DFT results

When orthorhombic CoCs$_4$Se$_2$I$_2$ (space group #71) is calculated with r2SCAN+rVV10, the E$_{form}$ is -1.32 eV atom⁻¹.
We ran r2SCAN+U on cubic CrCs$_2$Cl$_6$ (space group #225) and found that its E$_{form}$ is -1.67 eV atom⁻¹.
We ran r2SCAN+rVV10 on rhombohedral InBiGe$_3$Te$_5$ (space group #160) and found that its E$_{form}$ is -0.12 eV atom⁻¹.
When trigonal MnHg$_3$S$_2$F$_6$ (space group #164) is calculated with r2SCAN+rVV10, the calculated density is 6.55 g/cc, the E$_{compound}$ − E$_{competing}$ phases is -1 meV atom⁻¹ and the atomization energy per atom is 3.11 eV atom⁻¹.
We ran PBE on orthorhombic CaLi (space group #63) and found that its atomic volume is 32.0 A^3/atom.
We ran r2SCAN+U on rhombohedral Fe$_2$CuNa$_3$O$_6$ (space group #166) (remark: the magnetic order is undecided) and found that its net spin moment is 0.00 μB/atom.
When orthorhombic CsPbBr3 (space group Pnma) is calculated with HSE06, the calculated minimum direct energy gap is 4.06 eV.
As measured, NaBH4 (Fm-3m) has a density of 1.07 g/cm³. When rhombohedral sodium borohydride (NaBH$_4$) (space group #166) is calculated with PBE, the calculated density is 1.12 g/cc and the atomization energy per atom is 3.06 eV atom⁻¹.
We ran r2SCAN+rVV10 on Ag2GeTe3 (space group Cc) and found that its calculated density is 6.09 g/cc, its E$_{compound}$ − E$_{competing}$ phases is 4 meV atom⁻¹ and its atomization energy per atom is 3.04 eV atom⁻¹.
When orthorhombic RbFeO$_5$S (space group #29) is calculated with r2SCAN, the maximum local magnetic moment is 3.49 μB, the volume magnetization μ$_{0M}$ is 0.00 T and the energy advantage of parallel spin alignment over the best alternative arrangement is -358 meV per magnetic atom.
When K2BaMgSb2 (space group Pmc21, No. 26) is calculated with HSE06, the E$_{form}$ is -0.81 eV atom⁻¹.
When tetragonal Ir$_6$FeMn$_3$ (space group #123) is calculated with r2SCAN, the atomic volume is 13.7 A^3/atom.
When cubic ZnCo (space group #221) is calculated with PBE, the maximum local magnetic moment is 0.68 μB, the volume magnetization μ$_{0M}$ is 0.30 T, the abs((N_↑ − N_↓)/(N_↑ + N_↓)) at E$_F$ is 88 % and the energy advantage of parallel spin alignment over the best alternative arrangement is 12 meV per magnetic atom.
We ran r2SCAN+rVV10 on tetragonal niobium dioxide chloride (NbO$_2$Cl) (space group #79) (spin-restricted) and found that its atomic volume is 19.8 A^3/atom.
We ran r2SCAN+rVV10 on cubic Eu$_3$AsI$_3$ (space group #214) (remark: the magnetic order is undecided) and found that its net spin moment is 3.00 μB/atom.
When hexagonal YHBr$_2$ (space group #194) is calculated with HSE06, the calculated band gap is 4.57 eV.